{"compound": "Pb₂SnSiCl₁₂", "space_group": "C2, monoclinic", "method": "optB88-vdW", "calculated energy band gap [eV]": 1.82}
{"compound": "WTiSi₂", "space_group": "P6̄m2, hexagonal", "method": "GGA-PBE", "mean atomic volume [Å³/atom]": 15.0}